Simulation summary

When Al-site Be at the (111) ISF in AlSb (aluminium antimonide) (F-43m) (net charge -1 e) is calculated with r2SCAN (VASP) (remark: not checked against measurements; uncertain by about 0.005 eV from the potential step across the fault), the dopant segregation energy at the site closest to the fault plane, taken from the side of the polar fault with the lower dopant energy, negative values meaning segregation is favored is 0.040 eV and the dopant segregation energy at the most favorable site near the fault, taken from the side of the polar fault with the lower dopant energy, negative values meaning segregation is favored is 0.018 eV.